Simulation summary

Calculations on Hg₄Zn₄S₄TeSe₃ (space group P3m1, trigonal) with r2SCAN meta-GGA (remark: doubtful: it includes the strain energy of another functional's geometry) yield a formation enthalpy of -0.50 eV/atom. Calculations on Ni₁₆Mn₆P₇ (space group Fm3̄m, cubic) with DFT (PBEsol) yield a formation enthalpy of -0.48 eV/atom. Calculations on SnGeSe₂ (space group R3m, rhombohedral) with optB88-vdW (remark: doubtful: it includes the strain energy of another functional's geometry) yield a formation enthalpy of -0.39 eV/atom. Calculations on CrTiSe₂ (space group P3̄m1, trigonal) with DFT (PBE) yield a formation enthalpy of -0.70 eV/atom.